Calculated properties

* gas-phase dissociation Co(vtms)(CO)2(NO) → Co(CO)2(NO) + SiMe3(vinyl), vtms: vinyltrimethylsilane: B2GP-PLYP-D3(BJ)//ωB97X-D3(BJ) (remark: not checked against measurements) bond dissociation energy D_0 1.37 eV
* removal of one chlorine atom from an isolated Hf(GeH3)Cl3 molecule to leave Hf(GeH3)Cl2: CCSD(T)//ωB97X-D3(BJ) (remark: not checked against measurements) bond dissociation energy D_0 5.40 eV
* gas-phase dissociation MgCpPh → MgCp + Ph: PBE0-D3(BJ)//ωB97X-D3(BJ) (remark: not checked against measurements) bond dissociation energy D_0 2.98 eV
* gas-phase dissociation YCl2(NHtBu) → YCl(NHtBu) + Cl: ωB97M-V//ωB97X-D3(BJ) (remark: not checked against measurements) bond dissociation energy D_0 5.46 eV
* removal of one fluorine atom from an isolated TaFCl4 molecule to leave TaCl4: CCSD(T)//ωB97X-D3(BJ) (remark: not checked against measurements) bond dissociation energy D_0 5.36 eV
* the gas-phase dissociation Fe(C6H6)(C4H6) → Fe(C6H6) + 1,3-C4H6, ligand: butadiene: PBE0-D3(BJ)//ωB97X-D3(BJ) (remark: not checked against measurements; the double hybrid and the other functionals disagree) bond dissociation energy D_0 2.12 eV
* the gas-phase dissociation Cr(C2H4)(CO)4 → Cr(CO)4 + C2H4: ωB97M-V//ωB97X-D3(BJ) (remark: not checked against measurements) bond dissociation energy D_0 1.33 eV
* gas-phase dissociation S(NHMe)(NEtMe) → S(NHMe) + NEtMe: ωB97M-V//ωB97X-D3(BJ) (remark: not checked against measurements) bond dissociation energy D_0 2.10 eV
* the gas-phase dissociation CoCp(C2Me2) → CoCp + MeC≡CMe, C2Me2: 2-butyne: ωB97M-V//ωB97X-D3(BJ) (remark: not checked against measurements; a ground state's spin is unsure) bond dissociation energy D_0 1.90 eV
* the gas-phase dissociation Pt(CO)3(NMe3) → Pt(CO)3 + NMe3: B2GP-PLYP-D3(BJ)//ωB97X-D3(BJ) (remark: not checked against measurements) bond dissociation energy D_0 0.55 eV
* gas-phase dissociation W(CO)4(NCMe) → W(CO)3(NCMe) + CO, NCMe: acetonitrile: PBE0-D3(BJ)//ωB97X-D3(BJ) (remark: not checked against measurements) bond dissociation energy D_0 1.99 eV
* gas-phase dissociation Si(OMe)3(Me-amd) → Si(OMe)2(Me-amd) + OCH3, Me-amd: N,N'-dimethylacetamidinato: r2SCAN-D4//ωB97X-D3(BJ) (remark: not checked against measurements) bond dissociation energy D_0 4.43 eV
* gas-phase dissociation Te(NEtMe)2 → Te(NEtMe) + NEtMe: r2SCAN-D4//ωB97X-D3(BJ) (remark: not checked against measurements) bond dissociation energy D_0 1.44 eV
* gas-phase dissociation Ti(allyl)Cl3 → Ti(allyl)Cl2 + Cl: CCSD(T)//ωB97X-D3(BJ) (remark: not checked against measurements; some of this molecule's thresholds have a large triples correction) bond dissociation energy D_0 3.61 eV
* gas-phase dissociation SbCl2(NEtMe) → SbCl2 + NEtMe: r2SCAN-D4//ωB97X-D3(BJ) (remark: not checked against measurements) bond dissociation energy D_0 2.16 eV
* gas-phase dissociation GeMe3(NiPr2) → GeMe3 + NiPr2: B2GP-PLYP-D3(BJ)//ωB97X-D3(BJ) (remark: not checked against measurements) bond dissociation energy D_0 3.18 eV